| Formula | System | Theory | Result |
|---|---|---|---|
| H/Ge(110) surface, H-covered everywhere but the reaction site | reaction PH2C(CH3)3(g) → PH2* + C(CH3)3* (dissociative adsorption) at two bonded surface atoms (bare Ge and bare Ge), 1.36 nm² simulation cell | r2SCAN+rVV10 | length of the new P-Ge bond in the product 2.36 Å; length of the new C-Ge bond in the product 2.04 Å |
| clean Si(001)-2×1, with its top two layers of Ge | reaction PH3(g) → PH2* + H* (dissociative adsorption) at the two atoms of one dimer (bare Ge and bare Ge), 2.36 nm² cell | r2SCAN+rVV10 | length of the new P-Ge bond in the product 2.34 Å; length of the new H-Ge bond in the product 1.54 Å |